Calculated properties

SrPbBaBN3 (I4/mmm, no. 139) by r²SCAN → volume 19.0 A^3/atom
Co3Pd2Ni3 (Pmmm, no. 47) by r²SCAN → volume 11.9 A^3/atom